Calculated properties

Calculations on ordered Sr0.5Ca0.5HfO3 in #121 with MACE-MPA-0 (machine-learned potential) yield a ΔE_f of -3.53 eV per atom. With PBE+D3(BJ), we obtain for WReS2Te2 in Pm a ΔE_f of -0.32 eV per atom. With DFT (PBE), we obtain for Sm2V17C3 in R-3m a ΔE_f of -0.08 eV per atom. Calculations on RhGd2As3 in #62 with PBE+U yield a ΔE_f of -0.98 eV per atom.